- electron-impact ion-pair formation from gas-phase In(OH) giving In⁺ + OH⁻: CCSD(T)//ωB97X-D3(BJ) (remark: not checked against measurements) thermodynamic energy threshold E_thr at 0 K 8.02 eV
- non-crystalline In-Ga oxide of metal composition In:Ga = 3:1, O atom (bonded to 4 In at 2.14 to 2.30 Å), quenched structure 2, no defects: HSE06 on r2SCAN geometries (remark: such values missed their lab check; a learned potential made the glass) ¹⁷O quadrupole coupling constant (C_Q) 2.49 MHz
- NbOI2-structured NbOI2 in the monolayer limit, at -2% strain along the metal-oxygen chain axis with the other axis held, relaxed from a polar start: r2SCAN+rVV10 (remark: not checked against measurements; it has no polar well) VBM at Γ relative to the vacuum level above -5.451 eV, CBM energy at the Γ point referenced to the top-surface vacuum level -4.525 eV
- α-cristobalite SiO2(101) with 4.9 single silanols per nm², reaction O-SiH(NMe2)2* + H2O2 → O-Si(NMe2)2(OH)* + H2O (oxidant's insertion; following O-H* + SiH(NMe2)3 → O-SiH(NMe2)2* + HNMe2; the grafted Si is bonded to one O of the surface), 1.63 nm² cell: HSE06-D3(BJ)//r2SCAN+rVV10 (remark: not checked against measurements) activation barrier relative to the adsorbed state 1.23 eV, saddle-point energy relative to the separated reactants 0.55 eV, activation energy of the reverse reaction starting from the adsorbed products 5.89 eV
- pristine GaN(10-10) after adsorption of 3.0 HCl/nm², reaction HCl(g) → HCl(surface, split or whole), 0.99 nm² slab cell: r2SCAN+rVV10 (remark: not checked against measurements) coverage-averaged reaction energy, 0 → this coverage -3.22 eV, ΔEr averaged over the coverage interval starting at 2.0 nm⁻² and ending at this coverage -2.97 eV
- N(CH3)2 adlayer on the Si-terminated NbSi2 (10-12) facet, slab cell with a surface area of 1.53 nm²: r2SCAN+rVV10//rev-vdW-DF2 (remark: not checked against measurements; the surface itself rearranges) average formation energy per adsorbate at a coverage of 4.6 nm⁻², relative to gas-phase CH4, NH3 and H2 1.25 eV, average formation energy per adsorbate at a coverage of 5.2 nm⁻², relative to gas-phase CH4, NH3 and H2 1.41 eV, average formation energy per adsorbate at a coverage of 5.9 nm⁻², relative to gas-phase CH4, NH3 and H2 1.59 eV
- adsorbate-free Si(001)-(2x1), band of the Si-C stretch of CH3 bonded to Si (mixed with the wag of SiH2 bonded to C and Ge; one mode per cell) at the reacting site after the step SiH3CH3(g) → SiH2CH3* + H* (at neighbouring atoms of two dimers in one row (bare Ge and bare Ge)), 2.4 nm² per periodic cell: PBEsol (remark: the product may have lower forms) mean length of the bonds involved in the stretch 1.875 Å
- otherwise H-covered 4H-SiC(0001) with bilayer steps, reaction PH2* → PH* + H* (decomposition of an adsorbed fragment; the group's H moves to a surface C atom that is two bonds from its site) at two neighbouring atoms of a step's edge (C-PH2 and bare C), 2.62 nm² cell: HSE06-D3(BJ)//r2SCAN+rVV10 (remark: r2SCAN+rVV10 missed its lab check on barriers) activation energy from the start of the reaction path 0.54 eV, reverse activation barrier Ea(rev) 1.59 eV
- Sc-doped wurtzite GaN with Sc on 33.3% of cation sites, filling adjacent (0001) planes one after another, stress-free Ga32Sc16N48 supercell, coherent polarization reversal via the layered hexagonal structure: LDA (remark: not checked against measurements) switching barrier Eb 210.8 meV per formula unit, energy of the switched state referenced to the as-built state, dopants staying on the same sites -2.3 meV per formula unit
- the reactant complex of the gas-phase abstraction Ni(dmap)2 + H → Ni(CH3N(CH3)CHCH(CH3)O)(dmap) + H2, doublet; dmap: 1-dimethylamino-2-propoxide: PBE0-D3(BJ)//ωB97X-D3(BJ) (remark: not checked against measurements) 298 K enthalpy referenced to the isolated reactants -82.4 kJ mol⁻¹
- C2H6 adsorbed on β-Si3N4(0001) carrying 6.0 F atoms and 6.0 NH groups per square nanometre, associative (non-dissociative) adsorption at 0.67 nm⁻²: RPBE-D3//r2SCAN+rVV10 (remark: not checked against measurements) adsorption energy (negative if bound) -0.27 eV
- gaseous NiS, name: nickel monosulfide: PBE0-D3(BJ)//ωB97X-D3(BJ) (remark: not checked against measurements; a ground state's spin is unsure) adiabatic electron affinity (EA_a) 1.72 eV
- monoclinic HfO2 [P21/c], F on O's site next to a vacancy of O, on the O site with 3 Hf neighbours at a mean 2.08 Å and the O site with 3 Hf neighbours at a mean 2.08 Å, net spin 1 μB at charge +2 and 0 μB at charge +1, in a metastable form at charge +1: HISS (remark: the pair isn't bound at some charges; the host also self-traps holes; such values missed their lab check) emission FWHM at 0 K for hole capture in charge state +1 0.50 eV
- CHC_ads → C2_ads + H_ads on silicon-terminated TaSi2(10-12): harmonic transition-state theory on r2SCAN+rVV10//rev-vdW-DF2 (remark: the same calculation in rev-vdW-DF2 missed its lab check on barriers) log10 of the forward rate coefficient in s⁻¹ at 200 °C -4.8, log10 of the forward rate coefficient in s⁻¹ at 300 °C -1.6, log10 of the forward rate coefficient in s⁻¹ at 400 °C 0.7, log₁₀(k_−1/s⁻¹), reverse step, per site with θ = 1 for each reacting adsorbate, T = 300 °C 5.0
- non-crystalline InGaZnO4, Ga atom (bonded to 4 O; 3.40 Å from the defect) at interstitial H (charge -1; as H on metal; nearest metals Ga at 1.7 Å, Zn at 1.7 Å, Ga at 3.0 Å, In at 3.3 Å and Ga at 3.4 Å): r2SCAN (remark: not checked against measurements; a learned potential made the glass; the structure isn't a minimum in HSE06; usually not the lowest form at this charge; without the cell's charged background, about 0.2 eV higher per unit of positive charge; with the core hole its sign may differ) Ga 1s XPS binding energy shift (initial-state approximation) referenced to the mean of all Ga sites in the defect-free film -0.02 eV, initial-state Ga 1s core-level shift (CLS) from the same atom's binding energy in the pristine structure 0.12 eV
- copper [Fm-3m], unsupported 0.83-nm-thick nanosheet with (111) faces, made, 4-atomic-layer film with current flowing along [10-1] at 300 K: PBEsol on rescaled r2SCAN geometries (remark: not checked against measurements) Sharvin conductance per unit width with EF shifted by -0.2 eV 13.0 G₀/nm, Sharvin conductance per unit width with EF shifted by -0.1 eV 13.1 G₀/nm, Sharvin conductance per unit width with EF shifted by +0.1 eV 13.3 G₀/nm, Sharvin conductance per unit width with EF shifted by +0.2 eV 13.5 G₀/nm